Computed values

* Sn2ZnMgO6 (space group R3, no. 146): r2SCAN+rVV10 elastic constant C13 97.21 GPa, elastic constant C33 240.2 GPa, elastic constant C44 57.08 GPa, Hill-averaged Poisson ratio 0.315, isotropic aggregate V_P 6.507 km s⁻¹, polycrystalline shear wave velocity 3.379 km s⁻¹
* ordered Cs0.5Rb0.5F (space group R-3m, no. 166): DFT (PBE) B_0 23 GPa
* CoPtAl2 (space group P4/mmm), +2% biaxial strain in the (001) plane: DFT (PBE) net magnetization 0.2 μB per atom
* Ba2ZrTiO6 (space group P4/mmm), at 6 GPa: rev-vdW-DF2 (remark: doubtful) hole effective mass (harmonic mean over directions) 1.159 mₑ
* orthorhombic TaLaO4, (001) biaxial strain, ε = +1.5%: PET-MAD-S 1.6 (machine-learned potential) strain energy 4.348 meV atom⁻¹, mean in-plane stress σ_∥ (positive = tensile) 3.384 GPa
* SnGaFe6 (space group P-6m2, no. 187), ferromagnetic order: DFT (PBE) volume 13 Å³ per atom
* MoS2, 2D sheet, both in-plane lattice constants changed by +3.6%: DFT (LDA) electron affinity 4.8 eV
* LiAgCl2 (space group R-3m): PET-MAD-S 1.6 (machine-learned potential) elastic constant C44 14.92 GPa
* AlGaIn2Sb4 (space group R3m, no. 160), uniaxially strained by -1.5% along [11-20]: DFT (LDA) volume 31 Å³ per atom
* ScMg4RbAs4 (space group P2/m, no. 10): LAK (remark: doubtful: it includes the strain energy of another functional's geometry) E_form -0.7 eV/atom
* Bi2Te3-type In2Te3 (space group R-3m): DFT (r2SCAN) near-Fermi-level density of states (DOS, window half-width ≈ 0.2 eV) 0.225 states/eV per atom
* In3GaSe3S (space group P3m1), -1.5% biaxial strain in the (0001) plane: PBE+D3 calculated bandgap energy 0.7 eV
* BiCuO2 (space group P4mm, no. 99): MACE-MPA-0 (machine-learned potential) volume 15 Å³ per atom
* NbHf3O8 (space group I-42m, no. 121): MACE-MPA-0 (machine-learned potential) volume 11 Å³ per atom
* FeCoLa2O6 (space group P4/mmm, no. 123): vdW-DF-cx near-Fermi-level density of states (DOS, window half-width ≈ 0.2 eV) 0.565 states/eV per atom, spin polarization near the Fermi level -68.34 %, max. atomic spin moment m_s 2.726 Bohr magnetons
* TiWO4 (space group Pmmm, no. 47), (100) biaxial strain, ε = -1.5%: vdW-DF2 calculated bandgap energy 0.0 eV
* zinc-blende Si0.5Ge0.5: PET-MAD-S 1.6 (machine-learned potential) total energy with respect to the Cm structure 8.09 meV atom⁻¹
* hexagonal Gd2O3 (space group P-3m1), +2% biaxial strain in the (0001) plane, other dimensions held: PET-OMat-S (machine-learned potential) strain energy 12.26 meV atom⁻¹, mean in-plane stress σ_∥ (positive = tensile) 6.425 GPa
* FeLa2BiO6 (space group R-3): rSCAN net magnetization 0.5 μB per atom
* In6AlSb7 (space group I-4m2): DFT (LDA) volume 33 Å³ per atom
* ordered InP0.8Sb0.2 (space group R3m, no. 160): DFT (PBEsol) volume 27 Å³ per atom
* CrMnGe2 (space group Fm-3m, no. 225): DFT (LDA) density 8.562 g/cc, mean nearest-neighbor separation 2.514 Å, lattice parameter a 5.805 Å, ⟨d_NN⟩ (Ge site, 8-fold coordination) 2.514 Å
* ordered GaP0.6As0.4 (space group R3m, no. 160): DFT (PBEsol) electron effective mass m* 0.09 mₑ
* ordered Ga0.25Al0.75N (space group Pm, no. 6), (010) biaxial strain, ε = -2%: DFT (PBEsol) hole effective mass (harmonic mean over directions) 0.656 mₑ, strain energy 10.44 meV atom⁻¹, mean in-plane stress σ_∥ (positive = tensile) -7.814 GPa
* PbSi3C2Ge2 (space group P3m1): PBEsol+D3 calculated bandgap energy 0.0 eV
* TiZrSr2O6 (space group Amm2, no. 38), at 6 GPa: rigid-ion Morse (force field) (remark: doubtful) volume 13 Å³ per atom
* TiWO5 (space group Pm), +2% biaxial strain in the (001) plane: optB88-vdW (remark: doubtful) electron effective mass m* 0.76 mₑ
* AlGaNAs (space group P-6m2, no. 187), lattice parameters set to GaAlNP values: DFT (PBE) mean nearest-neighbor separation 2.152 Å, ⟨d_NN⟩ (As site, 3-fold coordination) 2.152 Å
* trigonal Te (space group P3121), +0.75% biaxial strain in the (10-10) plane: DFT (PBE) strain energy 0.565 meV atom⁻¹, mean in-plane stress σ_∥ (positive = tensile) 0.346 GPa
* Hf2SnZrSi4O16 (space group Immm, no. 71): RPBE calculated bandgap energy 2.2 eV
* Mo3W2Al (space group Pm, no. 6), (100) biaxial strain, ε = +1%: DFT (r2SCAN) volume 16 Å³ per atom
* Cd4TeSeS2 (space group Cm, no. 8): hybrid DFT (HSE06) calculated smallest direct gap 1.327 eV